First-principles data

formula  symmetry  case  method  remark  result
hydroxylated monoclinic HfO₂(1̄11) surface (2.3 terminal OH/nm², 2.3 bridging OH/nm²)  -  N atom (in C16H40N4Ta; bonded to 2 C and Ta; one of 2 alike) of reacted Ta(NtBu)(NEt2)3 (turned into C16H40N4Ta (with H from the slab, on O)), adsorption density 0.57 nm⁻²  r2SCAN+rVV10  other products may be lower  bond length d(N-C) 1.46 Å; bond length d(N-Ta) 2.03 Å; height along the surface normal, measured from the adsorbate-free slab's topmost heavy atom 1.7 Å
ZrN  Fm-3m  Be migration by the vacancy mechanism, on N's site, paired with a vacancy of N  r²SCAN  -  QTAIM (Bader) net atomic charge of Be at the saddle point 0.35 e; Be magnetic moment at the saddle point 0 μB; V_rel (saddle point) 9.6 Å^3; nearest beryllium-nitrogen distance at the transition state 1.71 Å; nearest beryllium-zirconium distance at the transition state 2.15 Å
precursor complex in the gas-phase ligand metathesis of Sn(C₂H₅)Cl₃ with Zn(C₂H₅)₂ giving Sn(C₂H₅)₂Cl₂ and Zn(C₂H₅)Cl  -  spin singlet  ωB97X-D3(BJ)  -  r_Zn–Cl (bond formed during the reaction) 3.02 Å; Mayer bond index of the Zn-Cl bond that the reaction creates 0.09
amorphous Ga₂O₃  -  14 O atoms (those within 4 Å of the defect) at an O vacancy (charge +2; the missing O was bonded to 4 Ga; nearest metals Ga at 2.1 Å, Ga at 2.1 Å, Ga at 2.3 Å, Ga at 2.4 Å and Ga at 3.1 Å)  r²SCAN  not checked against measurements; a learned potential made the glass; without the cell's charged background, about 0.2 eV higher per unit of positive charge  mean O 1s ΔBE (initial state, same atoms, defective minus defect-free) 0.46 eV
ordered AlSb₀.₁₂₅As₀.₈₇₅  No. 216  Nb-on-Al substitution, ordered alloy, 16e, As×4 at 2.48 Å on average, optimal growth conditions for the defect, Δμ_Nb = -0.73 eV, Δμ_Al = -0.4 eV (elemental reference)  r2SCAN with HSE06 band edges  not checked against measurements  formation energy E_f of the defect with charge +2 for a Fermi level at the top of the valence band 1.78 eV; formation energy E_f of the defect with charge +1 for a Fermi level at the top of the valence band 1.83 eV; formation energy E_f of the defect with charge 0 for a Fermi level at the top of the valence band 2.31 eV; formation energy E_f of the defect with charge -1 for a Fermi level at the top of the valence band 4.25 eV; energy of defect formation with the Fermi level at the gap centre 2.31 eV
the aqueous equilibrium [Au(C3H4N2)(H2O)]⁺ + C3H4N2 ⇌ [Au(C3H4N2)2]⁺ + H2O  -  ligand, in any protonation state: pyrazole  PBE0-D3(BJ)/SMD//B3LYP-D4 with no outer waters  the same calculation in ωB97M-V/SMD missed its lab check; the method's mean absolute error on like measurements is 10.0 log units  decadic logarithm of the complexation constant at 25 °C 10.0
hexagonal GaN  -  Be interstitial defect adjacent to a P-on-N substitution, charge +1, spin 1/2, about Cs symmetry, nucleus: Ga with 4 N at 1.93 to 1.97 Å, 3.88 Å from the atom with the most spin  HSE  this charge is never the stable one; the isotropic part lacks core polarization  A_iso(⁶⁹Ga) 39.6 MHz; ⁶⁹Ga anisotropic hyperfine parameter b (A∥ = a + 2b) 1.63 MHz
O vacancy with Mg in place of Hf beside it near the interface of amorphous HfO2 on amorphous In2O3  -  at a depth of 0.6 Å in amorphous In₂O₃ from interface 1  HISS  one site in one model; shallow levels aren't counted; a nearby site is lower; a lower state of another sort isn't counted  q(E_F = E_VBM), a-In₂O₃ 2 e; stable charge state with the Fermi level at the conduction band minimum of a-In₂O₃ 0.00 e
SiHMe3 adsorbed on fluorinated bixbyite In2O3(111), with 3.4 bridging F per nm²  -  coverage 0.56 per nm², reacted: split into SiC3H9 (on O) and H (on O), 1 Si-H bond opened  r2SCAN+rVV10  not checked against measurements; electrons probably enter the slab's conduction band, so it's sensitive to the cell and method; other products may be lower  reactive adsorption energy relative to the gas-phase molecule (negative = exothermic) -1.60 eV
monoclinic ZrO₂(1̄11) hydroxylated to 4.5 bridged OH groups/nm²  -  Cl atom (bonded to Ti, and to Zr of the surface; one of 2 alike) of intact adsorbed TiCl4, adsorption density 0.75 nm⁻²  HSE06 ΔSCF on r2SCAN+rVV10 geometries  its lab check passed, but had no case like this; a bond of the surface opens  E_B(Cl 2p3/2) (adsorbate-free surface E_vac = 0, calibrated to one experimental line) 203.39 eV
gas-phase protolysis Ir(CH2CHCHCH2)Cp + HCl → Ir(CH2CHCHCH2)Cl + CpH  -  -  ωB97X-D3(BJ)  -  newly formed Ir–Cl bond distance in product 1 2.23 Å; Ir-Cl Mayer BO (bond formed, product 1) 0.97; q_Ir (Hirshfeld, product 1) 0.16 e; H–C internuclear separation for the new bond in the second-listed product 1.11 Å; H-C Mayer BO (bond formed, product 2) 0.92
single rhenium adatom on suspended monolayer PtS₂ (1T polytype) without defects  -  -  r2SCAN+rVV10  not checked against measurements; assumes that the spin changes freely; at its deepest site the atom has taken the place of one Pt, which it pushed off  permeation barrier across the sheet, referenced to the lowest-energy site 1.74 eV
ordered Ga₀.₂₅Al₀.₇₅P  No. 215  Zr-on-Ga substitution, ordered phase of the alloy  HSE  this method missed its lab check on levels  zero-phonon line for hole capture in charge state 0 1.68 eV; d_FC (hole capture, initial charge state 0) 0.13 eV; luminescence peak if a centre of charge 0 captures a hole radiatively 1.55 eV; full width at half maximum of the emission band at 300 K for hole capture at charge 0 0.19 eV
NbSi₂ (niobium silicide)  No. 180  free-standing [0001] nanowire (d = 0.87 nm), Nb₉Si₁₈ per period, 27 atoms in total  RPBE on rescaled r2SCAN geometries  partly reconstructed from the ideal cut; functionals differ widely on its moments  N(E_F) 0.592 states/(eV atom)
reaction of SiCl₄ with PH₃ to form PH₂SiCl₃ and HCl in the gas phase  -  -  CCSD(T)//ωB97X-D3(BJ)  -  298 K reaction enthalpy 64.8 kJ/mol
interstitial H in non-crystalline Ga-Sn oxide of metal ratio Ga:Sn = 1:1  -  average over sites  r²SCAN  a learned potential made the glass; not checked against measurements; in r2SCAN it would probably ionise first at some sites  lowest barrier for a single H hop between metal atoms, charge state -1 1.12 eV
gaseous RuCp(allyl)(CO)  -  name: (allyl)(carbonyl)(cyclopentadienyl)ruthenium  G0W0@ωB97X-D3(BJ)//ωB97X-D3(BJ)  not checked against measurements  binding energy of occupied level 7, counted from the highest, with levels of like energy grouped 10.8 eV; binding energy of occupied level 8, counted from the highest, with levels of like energy grouped 12.9 eV; binding energy of occupied level 9, counted from the highest, with levels of like energy grouped 13.5 eV; binding energy of occupied level 10, counted from the highest, with levels of like energy grouped 13.9 eV; binding energy of occupied level 11, counted from the highest, with levels of like energy grouped 14.3 eV; binding energy of occupied level 12, counted from the highest, with levels of like energy grouped 14.9 eV
amorphous W₃₆Si₁₄N₅₀ with one W atom replaced by Na  -  average over sites  PBEsol on r2SCAN geometries  not checked against measurements; a learned potential made the glass; only 2 sites gave a value; sites were chosen for an easy hop of the host's atom  vacancy exchange barrier with a neighboring W vacancy 0.88 eV
wurtzite BeO  P63mc  Cd on Be's site, in the growth that favours it most, with chemical potentials relative to the elements of -1.42 eV for Cd and -4.85 eV for Be  r2SCAN with HSE06 band edges  not converged with the cell's size; not checked against measurements  formation energy E_f of the defect with charge 0 for a Fermi level at the top of the valence band 3.19 eV; formation energy E_f of the defect with charge -1 for a Fermi level at the top of the valence band 11.29 eV; formation energy E_f of the defect with charge -2 for a Fermi level at the top of the valence band 19.54 eV; energy of defect formation with the Fermi level at the gap centre 3.19 eV
amorphous In-Zn oxide (In:Zn = 2:1)  -  O atom (bonded to 2 In and 1 Zn; 3.98 Å from the defect) at an O vacancy with one H 3.1 Å away (charge -1; as H on metal; the missing O was bonded to 3 In; the metals nearest to the vacant site are In at 1.5 Å, In at 2.1 Å, In at 2.4 Å, Zn at 2.4 Å and In at 3.6 Å)  LAK on r2SCAN geometries  such values missed their lab check; a learned potential made the glass; it may ionize in a larger cell; metals trap two of the electrons, and in HSE06 such forms are almost never as stable as charge +1; includes a lasting rearrangement of the glass  ¹⁷O quadrupole coupling constant (C_Q) -3.55 MHz
cubic BN (F-43m) with Cd on 6.25% of the B sites (5.3×10²¹ cm⁻³)  -  periodic array of neutral dopants, at the undoped r2SCAN lattice, no spin-orbit coupling  LAK on r2SCAN geometries  not checked against measurements; its carriers are neither clearly free nor bound  magnetic moment per dopant atom 0.99 μB; local magnetic moment of Cd 0.14 μB; local magnetic moment on the neighbors of Cd 0.48 μB
SiHMe3 adsorbed on hydroxylated wurtzite ZnO(0001), with 5.6 bridging OH per nm²  -  coverage 0.92 per nm², reacted: split into SiC3H9 (on O) and H (on Zn), 1 Si-H bond opened  ωB97M-V//r2SCAN+rVV10  not checked against measurements; the slab has an unscreened polarization field; other products may be lower  reactive adsorption energy relative to the gas-phase molecule (negative = exothermic) -1.51 eV
a-InGaZnO₄  -  reaction In-O + H2 → In-H + H-O of one molecule with one In-O bond, avg. over 3 typical bond sites  r2SCAN+rVV10  barely checked against measurements; a learned potential made the glass; probably about 0.2 eV too low, to judge by coupled cluster on molecules; the search is unsure in glasses with a metal; reducing the cations instead may be far more favourable  saddle-point energy (isolated molecule + pristine glass taken as zero) 1.62 eV
SiO₂ on the polar planes of SiC (4H polytype)  -  Si atom (bonded to 4 C at 1.91 to 2.01 Å; 2.8 Å from the defect's centre; 1.1 Å into the 4H-SiC from the interface at the C face (000-1) of 4H-SiC) at an O vacancy (charge 0; 0.7 Å into the amorphous SiO2 from the interface at the C face (000-1) of 4H-SiC) in a stack  PBEsol ΔSCF on HSE06 geometries  atoms' shifts narrowly missed their lab check; one small model of the interface; the frozen core made Si's shifts 12% too large in test molecules  E_B(Si 2p) − ⟨E_B⟩(Si 2p inside defect-free 4H-SiC) 0.67 eV; initial-state component of the Si 2p binding-energy shift, referenced to the average peak position inside pristine 4H-SiC 0.64 eV; Si 2p final-state shift with respect to the mean line in the interior of pristine 4H-SiC 0.03 eV